Computed values

palladium sulfide (#194), (11-20) surface plane, slab thickness = 10.8 Å / DFT (LDA) / vacuum work function: 5.35 eV
Sc3RuPt2 (#164), (10-10) surface plane, slab thickness = 3.9 Å / r2SCAN+SOC / vacuum work function: 3.65 eV
PdGeS3, In atom occupying a Pd lattice site (In(Pd)) in a sheet, 1-in-4 replacement / DFT (LDA) (remark: doubtful) / vacuum work function: 5.20 eV
PdNb2S3Se3 (Cm), sheet, 1 layer / DFT (LDA) (remark: doubtful) / vacuum work function: 5.54 eV
PbNbF6 (#225), (110) surface plane, slab thickness = 9.4 Å / optPBE-vdW / vacuum work function: 3.61 eV
LaCu2P2 (#139), (100) surface plane, slab thickness = 3.9 Å / hybrid DFT (HSE06) (remark: doubtful) / vacuum work function: 3.91 eV
HfCu2 (#191), (10-11) surface plane, slab thickness = 15.6 Å / r2SCAN+SOC / vacuum work function: 4.24 eV
Al5Si (#189), (10-10) surface plane, slab thickness = 16.9 Å / hybrid DFT (HSE06) / vacuum work function: 4.11 eV